{"compound": "α-cristobalite SiO2(101) with 4.9 single silanols per nm²", "system": "reaction O-Co(C5H5)* + H2S → O-Co(SH)* + CpH (co-reactant's ligand exchange; following O-H* + CoCp2 → O-Co(C5H5)* + CpH; the grafted Co is bonded to one O and one OH of the surface), 1.63 nm² cell", "method": "r2SCAN+rVV10", "remark": "the reference surface isn't in its lowest form", "product-state bond length of the newly formed Co–S bond [angstrom]": 2.19}